Simulation summary

Task: estimate the PET-OMat-S (machine-learned potential) result for Zr2Ir3Cd2 (space group R-3m) (+2.4% uniaxial strain along [1-100]).
Answer: strain energy 4.311 meV/atom and σ (uniaxial, tension positive) 2.901 GPa

Task: estimate the r2SCAN result for monoclinic BeZnTeS (space group Pm, No. 6).
Answer: formation energy per atom -0.71 eV atom⁻¹

Q: What does PET-MAD-S 1.6 (machine-learned potential) give for rhombohedral Cu₂Te₂Se (space group R3̄m, No. 166) (remark: without LO-TO splitting)?
A: The highest optical phonon frequency at Γ is 155 cm-1.

Task: estimate the HSE06 result for monoclinic Ca₄PCl₅ (space group C2/m, No. 12) (-1% uniaxial strain parallel to [100]).
Answer: computed energy band gap 2.85 eV

Q: What does HSE06 give for gamma-triphosphorus pentanitride (-2% uniaxial strain parallel to [100])?
A: The computed energy band gap is 4.19 eV.
When P3N5 (amorphous) is measured, the optical gap is 5.1 eV (film, approximate value).

Task: estimate the r2SCAN result for orthorhombic Zr₃TaNi₂ (space group Fmm2, No. 42).
Answer: DOS near EF (about ±0.2 eV) 0.873 states/eV per atom, isotropically averaged Drude plasma energy 2.975 eV and directionally averaged resistivity–mean free path product 16.18 10⁻¹⁶ Ω m²

Q: What does DD-RSH-CAM give for BaCdOSe (space group P63mc)?
A: The computed energy band gap is 3.33 eV.

Task: estimate the r²SCAN+SOC result for rhombohedral InGeTe₂ (space group R3̄m, No. 166) (+0.5% uniaxial strain parallel to [11̄00]).
Answer: cell volume per atom 28.4 Å3/atom

Q: What does HSE06 give for tetragonal ordered MgSe₀.₅Te₀.₅ (space group I4̄2d, No. 122) ((001) in-plane biaxial strain of +1.2%)?
A: The computed energy band gap is 3.13 eV.

Task: estimate the MACE-MPA-0 (machine-learned potential) result for tetragonal ordered Hf₀.₅Ti₀.₅Li (space group P4mm, No. 99).
Answer: formation energy per atom 0.12 eV atom⁻¹

Task: estimate the HSE06 result for CaAuO2 (space group C2/m).
Answer: computed lowest direct bandgap 2.395 eV

Task: estimate the SevenNet-0 (machine-learned potential) result for TaNbRu4Co2 (space group I4/mmm).
Answer: elastic modulus C44 37.55 GPa, Hill-averaged Poisson ratio 0.419, longitudinal sound velocity vl (polycrystalline) 5.093 km s⁻¹, transverse elastic wave velocity in the polycrystal 1.900 km s⁻¹ and θD^el 266.4 K

Q: What does PBEsol give for Cu2Ga2Se3Te (space group C2) (+3.6% shear strain between [100] and [010]) (remark: without LO-TO splitting)?
A: The highest optical phonon frequency at Γ is 240 cm-1.

Task: estimate the r²SCAN+rVV10+SOC result for orthorhombic Hf₂Zn₂Sn (space group Cmmm, No. 65).
Answer: cell volume per atom 18.1 Å3/atom

Task: estimate the r²SCAN+D3(BJ)-ATM result for zinc(II) selenide (-3% uniaxial strain parallel to [001]).
Answer: lowest ω_opt(Γ) (< 0 if imaginary) 208.6 cm-1, one-third of the trace of the high-frequency dielectric tensor 6.400 and isotropically averaged refractive index n(λ → ∞) 2.530
In experiments on unstrained ZnSe (F-43m), the electronic permittivity is 5.75 (286 K) and the refractive index is 2.4 (mean value).

Q: What does rVV10 give for tetragonal As₃S₃O₂ (space group I4/mmm, No. 139)?
A: The lowest ω_opt(Γ) (< 0 if imaginary) is -242.5 cm-1.